DFT results

Calculations on B2Ba2CaO6 (C2/m, monoclinic) with r²SCAN+rVV10 yield a formation enthalpy of -3.15 eV/atom.

With r²SCAN+rVV10, we obtain for Hf5MnTe2 (I4/mcm, tetragonal) a mass density of 12.25 g/cm³, a ΔE vs. competing phases of 47 meV/atom, an E_coh per atom of 5.67 eV/atom and a density of states at the Fermi energy of 0.64 per eV per atom.

With r²SCAN, we obtain for MgS6Ta2 (C2/m, monoclinic) a formation enthalpy of -1.13 eV/atom.

Calculations on S6ScTb3 (R3, rhombohedral) (compare: structure) with RPBE against the same structure yield a relative energy ΔE_RPBE with respect to the trial's reported lower-energy structure of 0.0 meV/atom.

Calculations on Ca3FeO5 (Immm, orthorhombic) with r²SCAN+U yield a mass density of 3.77 g/cm³, a ΔE vs. competing phases of 90 meV/atom and a density of states at the Fermi energy of 0.19 per eV per atom.

Calculations on Mn3S4 (C2/m) with r²SCAN yield a formation enthalpy of -0.94 eV/atom.

Calculations on CrF2NaO (C2/c, monoclinic) with r²SCAN yield a formation enthalpy of -2.67 eV/atom.

Calculations on LaNa5O24P8 (P422, tetragonal) with DD-r²SCANH with spin-orbit coupling yield a computed band gap of 9.49 eV.

Calculations on Be2Cs2O3 (R-3m, rhombohedral) with r²SCAN+rVV10 yield a cell volume per atom of 18.4 Å³ per atom.

With r²SCAN, we obtain for Hf2IrRe3 (P63/mmc, hexagonal) a mass density of 18.13 g/cm³, a ΔE vs. competing phases of 38 meV/atom, an E_coh per atom of 7.63 eV/atom and a density of states at the Fermi energy of 0.82 per eV per atom.

With GGA-PBE, we obtain for Ba3HfS5 (I4/mcm, tetragonal) a formation enthalpy of -1.93 eV/atom.

With r²SCAN+rVV10, we obtain for KBSe3 (Cc) (no spin) a rigidity modulus of 11.1 GPa and a modulus of elasticity of 28.4 GPa.

Calculations on Ni2SiV (I4/mmm, tetragonal) with r²SCAN yield a cell volume per atom of 11.4 Å³ per atom.

Calculations on F3KPb (R3c, rhombohedral) with r²SCAN+rVV10 yield a mass density of 5.43 g/cm³, a ΔE vs. competing phases of 22 meV/atom and an E_coh per atom of 4.06 eV/atom.

With HSE, we obtain for LiMoO4Rb (Cc, monoclinic) a computed band gap of 6.25 eV.

With r²SCAN, we obtain for Al3O7P (R3m, rhombohedral) a formation enthalpy of -3.05 eV/atom.

With r²SCAN+rVV10, we obtain for Se2Th (Pnma, orthorhombic) a bulk modulus B of 88 GPa.

With HSE, we obtain for BFS (R3m, rhombohedral) a computed band gap of 4.97 eV.

With HSE, we obtain for Br4O2Rb6 (C2/c, monoclinic) a computed direct band gap of 3.07 eV.

With optB86b-vdW, we obtain for AlPa2 (R-3m, rhombohedral) a net magnetization of 0.00 μB/atom.

Calculations on O6Ra2ThTi (Amm2, orthorhombic) with r²SCANh yield a computed band gap of 4.53 eV.

With r²SCAN+U, we obtain for FeKO3 (Fd-3m, cubic) a formation enthalpy of -1.20 eV/atom.

With a fit to the RPA's screening (on r²SCAN's bands), we obtain for Na2S (P63/mmc, hexagonal) a range-separation parameter of 1.15 Å⁻¹.

Calculations on BiKO2 (C2/c, monoclinic) with r²SCAN yield a r2SCAN-calculated ε_inf of 3.95.

With r²SCAN, we obtain for CsGeI3 (R3m) a formation enthalpy of -0.94 eV/atom.

With r²SCAN, we obtain for Al4Cu3Hf6 (C2/m, monoclinic) a cell volume per atom of 17.2 Å³ per atom.

With r²SCAN, we obtain for Cd2GeO4 (I-42d, tetragonal) a formation enthalpy of -1.53 eV/atom.

With r²SCAN+U, we obtain for Ac2AlTiO6 (I4/mmm) a formation enthalpy of -3.62 eV/atom.

Calculations on Sr2VWO6 (I4/m) with HSE yield a computed direct band gap of 1.45 eV and a mass density of 6.78 g/cm³.

Calculations on BaO8Sr2V2 (R-3m, rhombohedral) with GGA-PBE yield a mass density of 4.63 g/cm³, a ΔE vs. competing phases of 1 meV/atom and an E_coh per atom of 6.02 eV/atom.

With r²SCAN+U, we obtain for LuCuFeO4 (Cm) a site magnetic moment (max.) of 3.83 μ_B and a saturation magnetisation μ_0M_s of 0.00 T.

With HSE, we obtain for Cs3BiF6 (P21/c) a computed direct band gap of 6.37 eV.